DFT results

We ran rev-vdW-DF2//r2SCAN+rVV10 on the reaction O-[C3H9Si]* + Ru(acac)3 → O-Ru(acac)2* + [C3H9Si]acac (Ru(acac)3 = tris(acetylacetonato)ruthenium) at a full inhibitor layer of (dimethylamino)trimethylsilane (bound by SiMe3(NMe2) + H* → SiC3H9* + C2H7N; 2.8 per nm²), less one molecule per cell, on amorphous SiO2 film surface with an areal OH density of 4.1/nm² (A = 1.45 nm² per cell) (remark: not checked against measurements; a higher saddle may lie on the way; crowded by its periodic images; one patch of a glass that a learned potential made; the slab has a lower form) and found that its surface reaction barrier starting from the adsorbed state is 3.61 eV.
When substitutional Te on the Si site at the I3 (T2) (0001) stacking fault in Si [P63/mmc, #194] (q = 0) is calculated with r2SCAN (VASP), the ΔV_rel at a site remote from the fault plane is 12.5 Å³.
We ran PBE0-D3(BJ) on the gas-phase reaction GaCl2(OH) → GaCl(OH) + Cl (remark: not checked against measurements) and found that its BDE_298 is 402.6 kJ mol⁻¹ and its reaction entropy at 298 K and 1 bar is 134 J/(mol K).
When a K_C center in 4H-SiC (at the 2b Wyckoff position with 4 Si nearest neighbours, average distance 1.88 Å) is calculated with G0W0@r2SCAN + r2SCAN relaxation energies (remark: a lower state may be missing; an unsure finite-size correction; a charge may not be stable; the host's gap may be too narrow; not converged with the cell's size; not checked against measurements), the (3+/4+) CTL above the VBM is 0.92 eV and the (2+/3+) CTL above the VBM is 1.24 eV.
When gaseous InF2(NH2)⁻ (doublet, anion of: amidodifluoroindium) is calculated with ωB97X-D3(BJ), the r(In-F) (center to ligand) is 2.046 Å, the indium–nitrogen distance is 2.123 Å, the θ_F-In-F is 107 degrees and the F–In–N angle is 105 degrees.
When the band of the antisymmetric C-H stretch of CH2 bonded to C and N (2 modes per cell) at the reacting site after the step O-H* + Hf(NEtMe)4 → O-Hf(NEtMe)3* + HNEtMe on 2×1-reconstructed (100) face of germanium with each row consisting of identically oriented OH–Ge–Ge–H dimers (in-plane cell area of 1.3 nm²) is calculated with rev-vdW-DF2 (remark: the product may have lower forms), the mean internuclear distance r of the bonds taking part in the stretch is 1.113 Å.
We ran LDA on wurtzite GaN with Sb on 33.3% of the cation sites (stress-free, one quasi-random Ga32Sb16N48 cell) (remark: not checked against measurements) and found that its longitudinal sound velocity v_33^D is 5.06 km/s.
When an isolated pair of neutral P and Hg atoms (lowest electronic state found) is calculated with scalar-relativistic r2SCAN, the highest occupied molecular orbital energy at a separation of 0.6 Å is -2.06 eV, the highest occupied molecular orbital energy at a separation of 0.7 Å is -3.17 eV, the highest occupied molecular orbital energy at a separation of 0.8 Å is -6.99 eV, the highest occupied molecular orbital energy at a separation of 0.9 Å is -6.38 eV, the highest occupied molecular orbital energy at a separation of 1 Å is -6.05 eV and the highest occupied molecular orbital energy at a separation of 1.1 Å is -5.68 eV.
When gaseous Mo(EtCp)(CO)2 (name: dicarbonyl(ethylcyclopentadienyl)molybdenum) is calculated with B2GP-PLYP-D3(BJ)//ωB97X-D3(BJ) (remark: not checked against measurements; a ground state's spin is unsure), the adiabatic ionization energy (rearranged cation) is 6.67 eV.
When P42/nmc tetragonal Hf0.5Zr0.5O2, Nd on 12.5% of cation sites, compensating O vacancies on 3.12% of O sites (cell and ions relaxed to zero stress, single Hf14Zr14Nd4O62 SQS cell) is calculated with LDA (remark: the same calculation in r2SCAN+rVV10 missed its lab check), the mean static dielectric constant at fixed strain is 33.6, the minimum principal static dielectric constant (clamped, constant strain) is 25.8, the intermediate principal static dielectric constant (strain-clamped) is 33.0 and the largest principal low-frequency dielectric constant, clamped (fixed strain) is 41.9.
When MoCl5 adsorbed on a full inhibitor layer of butanethiol (bound by BuSH + OH* → C4H9S* + H2O; 4.1 per nm²), less one molecule per cell, on amorphous MoO3 with 4.1 OH per nm² (a model of molybdenum's native oxide) (1.46 nm² cell) is calculated with optB88-vdW//r2SCAN+rVV10 (remark: not checked against measurements; one patch of a glass that a learned potential made), the molecular E_ads, negative for exothermic adsorption is -1.11 eV.
When a Hf_Ga center in CuAu-I AlGaAs2 (ordered phase of the alloy) is calculated with r²SCAN, the QTAIM charge of the Hf atom with the defect in the +1 charge state is 1.85 e and the QTAIM charge of the Hf atom with the defect in the 0 charge state is 1.67 e.
When the gas-phase protolysis Al(CH3CH(CH3)O)(CH3)2 + HCOOH → Al(HCOO)(CH3)2 + CH3CH(CH3)OH is calculated with collision theory for hard spheres 5 Å across (remark: not checked against measurements; no saddle was found, and the real rate may be far lower), the upper-bound log₁₀[k_∞(100 °C)/(cm³ molec⁻¹ s⁻¹)] is -9.4, the upper-bound log₁₀[k_∞(200 °C)/(cm³ molec⁻¹ s⁻¹)] is -9.4, the upper-bound log₁₀[k_∞(300 °C)/(cm³ molec⁻¹ s⁻¹)] is -9.3 and the upper-bound log₁₀[k_∞(400 °C)/(cm³ molec⁻¹ s⁻¹)] is -9.3.
When an O atom (bonded to 2 Ga and 1 Zn; 2.49 Å from the defect) at an O vacancy holding two H (charge 0; as two H on metals; the missing O was bonded to 2 Ga and 1 Zn; nearest metals Ga at 1.9 Å, Zn at 2.1 Å, Ga at 2.5 Å, Ga at 3.1 Å and Zn at 3.4 Å) in amorphous InGaZnO4 is calculated with LAK on r2SCAN geometries (remark: such values missed their lab check; a learned potential made the glass), the nuclear quadrupole coupling constant C_Q of ¹⁷O is 5.02 MHz.
We ran transition-state theory on r2SCAN+rVV10 on the reaction [O]* + Mo(CO)6 → [O]Mo(CO)5* + CO at a full inhibitor layer of CF3COOH (bound by CF3COOH → C2OF3* + O* + ½ H2; 3.9 per nm²) on Mo(110) (clean surface) (1.54 nm² slab cell, gas phase at 10 Pa) (remark: not checked against measurements; with estimated vibrations) and found that its log10 of the site-normalized net reaction rate in s⁻¹ at 150 °C, with competing channels neglected is -21.6, its log10 of the site-normalized net reaction rate in s⁻¹ at 250 °C, with competing channels neglected is -18.2 and its log10 of the site-normalized net reaction rate in s⁻¹ at 350 °C, with competing channels neglected is -15.8.
We ran DD-r2SCAN on a H_i center in hafnon (HfSiO4) (total magnetic moment 0 μB for q = +1 and 1 μB for q = 0) (remark: one charge is never the lowest (negative U); one vibration describes it poorly; such values missed their lab check) and found that its dimensionless Huang–Rhys coupling constant S for the defect relaxing in charge state +1 from its charge 0 geometry is 48, its ħω_eff, charge state q = +1, along the +1/0 configuration coordinate is 100 meV, its dimensionless Huang–Rhys coupling constant S for the defect relaxing in charge state 0 from its charge +1 geometry is 28, its ħω_eff, charge state q = 0, along the +1/0 configuration coordinate is 44 meV and its emission linewidth at 0 K for hole capture by the 0 charge state is 0.71 eV.
When interstitial H in amorphous In-Ga-Zn-O with an In:Ga:Zn atomic ratio of 2:2:1 is calculated with DD-PBE0 (remark: a learned potential made the glass; leaves out levels buried in the valence band), the site-to-site spread (SD) of the occupied H Kohn-Sham eigenvalue, charge state -1 is 0.31 eV.
We ran ωB97M-V//ωB97X-D3(BJ) on the gas-phase protolysis Rh(acac)3 + CH3OH → Rh(CH3O)(acac)2 + Hacac (Hacac: acetylacetone (enol), acac: acetylacetonate) (remark: this method missed its lab check on transition metals' reaction enthalpies) and found that its 298 K reaction enthalpy is 148.4 kJ mol⁻¹, its Gibbs free energy of reaction at 100 °C and 1 bar is 131.1 kJ mol⁻¹, its Gibbs free energy of reaction at 200 °C and 1 bar is 125.9 kJ mol⁻¹, its Gibbs free energy of reaction at 300 °C and 1 bar is 120.7 kJ mol⁻¹ and its Gibbs free energy of reaction at 400 °C and 1 bar is 115.3 kJ mol⁻¹.
We ran HSE06 (partly with r2SCAN force constants) + T-matrix and Boltzmann transport on a vacancy on Zn's site in wurtzite ZnO [P63mc] (charge -2, no free-carrier scattering, 1e20 defects/cm³, averaged over directions) (remark: the same calculation in r2SCAN missed its lab check on dopants that give free carriers; the defect's scattering is probably a little low; a lower structure may have been missed; this charge state may not be the stable one; rough, as an atom is too loosely held to be harmonic) and found that its lattice thermal conductivity suppression (1 − κ_L/κ_L,0) at 300 K is 52 % and its additional thermal resistivity at 300 K is 20 m K/kW.
We ran scalar-relativistic MP2 on the In–Sb pair (neutral atoms, isolated) (lowest-lying state found, measured from the free-atom dissociation limit) (remark: not checked against measurements; less sure, as one determinant describes the pair poorly) and found that its E_int at R = 0.9 Å is 455.7 eV.
We ran r²SCAN on an In atom (bonded to 4 O and 1 H; to 5 O without the defect; 1.90 Å from the defect) at an O vacancy holding two H (charge +2; as one H on metal and a hydroxyl; the missing O was bonded to 2 In and 2 Zn; nearest metals Zn at 1.8 Å, In at 2.1 Å, In at 2.4 Å, Zn at 3.0 Å and Ga at 3.4 Å) in amorphous In-Ga-Zn oxide (In:Ga:Zn = 1:1:2) (remark: not checked against measurements; a learned potential made the glass; without the cell's charged background, about 0.2 eV higher per unit of positive charge; with the core hole its sign may differ) and found that its initial-state indium 1s core-electron binding energy minus its mean value in the film without defects is 0.75 eV and its ΔE_B(In 1s, initial state) with respect to the same site in the defect-free cell is 0.41 eV.
We ran r2SCAN ΔSCF on r2SCAN+rVV10 geometries on a Mo atom (in F4H2MoN; bonded to 4 F and N, and to N of the surface) of the adsorbed product of the step N-MoF5* + NH3 → N-MoF4(NH2)* + HF (earlier: MoF6 binds at N-H and loses F as HF) on (0001) face of beta-Si3N4 bearing 6.0 NH2 and 6.0 NH species per square nanometre (coverage 0.67 × 10¹⁴ cm⁻²) (remark: its lab check passed, but had no case like this; its calibration, in a metal, may not carry over; the product may have lower forms; less sure, as electrons probably drifted into a level that the hole pulls down; functionals disagree widely; less sure for a transition metal in a compound) and found that its Mo 3d5/2 core-level binding energy (CLBE, from the surface's pre-adsorption vacuum level, aligned to one measured peak) is 235.75 eV.
When the O⁻ + TiBr⁺ ion-pair channel of gas-phase TiOBr under electron impact is calculated with PBE0-D3(BJ)//ωB97X-D3(BJ) (remark: not checked against measurements), the thermochemical threshold E_th(0 K) is 12.43 eV.
When gaseous Hdmpd (name: 2,4-dimethyl-1,3-pentadiene) is calculated with binary-encounter-Bethe (BEB) theory on Hartree-Fock orbitals with an ωB97M-V threshold (remark: not checked against measurements), the Maxwellian electron-impact ionization rate coefficient at T_e = 2 eV is 5.4e-16 m³/s, the Maxwellian electron-impact ionization rate coefficient at T_e = 3 eV is 3.7e-15 m³/s, the Maxwellian electron-impact ionization rate coefficient at T_e = 5 eV is 2.3e-14 m³/s and the Maxwellian electron-impact ionization rate coefficient at T_e = 10 eV is 1.2e-13 m³/s.
We ran GGA-PBEsol on tetragonal (P42/nmc) ZrO2 with La on 12.5% of the cation sites and compensating vacancies on 3.12% of the O sites (clamped to the polar phase's (001) plane at -2% biaxial strain, in its own lowest orientation, one quasi-random Zr28La4O62 cell) (remark: not checked against measurements; the tetragonal cell is distorted, and is tetragonal only on average) and found that its mean optical dielectric constant is 5.46.
When initially clean GaN(10-10) with 9.1 adsorbed HF molecules per nm² (surface area of 0.99 nm² per cell) is calculated with r2SCAN+rVV10 (remark: a rebuilt layer, which a real surface needn't reach; from a provisional projection), the average F–Ga ICOHP of added F bonded to 1 Ga is -6.32 eV and the mean BO(F–Ga) by ICOBI, added F bonded to 1 Ga is 0.56.
When an O atom (bonded to 2 Ga and 2 Zn; to 2 Ga and 1 Zn without the defect; 3.69 Å from the defect) at interstitial H (charge -1; as a hydroxyl; nearest metals Zn at 2.4 Å, Zn at 2.5 Å, Zn at 2.6 Å, Ga at 2.6 Å and Zn at 3.0 Å) in amorphous indium gallium zinc oxide with an atomic ratio of In:Ga:Zn = 1:3:6 is calculated with r²SCAN (remark: such values missed their lab check; a learned potential made the glass; metals trap two of the electrons, and in HSE06 such forms are almost never as stable as charge +1; includes a lasting rearrangement of the glass), the nuclear quadrupole coupling constant C_Q of ¹⁷O is 5.11 MHz and the asymmetry parameter of the nuclear quadrupole interaction is 0.47.
We ran PBEsol on r2SCAN+rVV10 geometries on a metal–ferroelectric–metal stack (P4mm BaTiO3 (001) film, IrAl (001) electrodes with Ir termination, short-circuited) (16 cation planes thick, ending in TiO2 below and BaO above, CsCl-type IrAl strained to fit the film, abrupt single-domain model) (remark: not checked against measurements; the electrode is strained by up to 6.2%; a band edge may be pinned at the Fermi level; carriers spilled into the film in r2SCAN+rVV10, so barriers and fields reflect a pinned band edge, not the interface; such voltages were far off in lab checks, mostly with the wrong sign) and found that its built-in potential at zero displacement field (top minus bottom electron barrier) is 0.12 V.
When the gas-phase dissociative ionization e⁻ + HfH(NMe2)3 → HfH(NMe2)2⁺ + NMe2 + 2 e⁻ is calculated with B2GP-PLYP-D3(BJ)//ωB97X-D3(BJ) (remark: not checked against measurements), the thermochemical threshold E_th(0 K) is 10.05 eV.
When W [Im-3m] is calculated with rev-vdW-DF2, the phonon cutoff frequency ν_max, excluding LO–TO splitting is 217 cm^-1, the phonon zero-point energy is 0.029 eV atom⁻¹ and the phonon entropy at 298 K per mole of formula units is 33.2 J/(mol K).
When the gas-phase reaction AsCl2 → AsCl + Cl is calculated with a collision-limit estimate on CCSD(T)//PBE0-D3(BJ) (remark: not checked against measurements), the log10 k_∞ (s⁻¹), upper bound, 200 °C is -16.7, the log10 k_∞ (s⁻¹), upper bound, 300 °C is -11.1 and the log10 k_∞ (s⁻¹), upper bound, 400 °C is -7.1.
We ran ωB97M-V//ωB97X-D3(BJ) on the gas-phase dissociative electron attachment e⁻ + NH2OH → HONH⁻ + H (parent molecule: hydroxylamine) (remark: not checked against measurements) and found that its thermochemical threshold E_th(0 K) is 3.54 eV.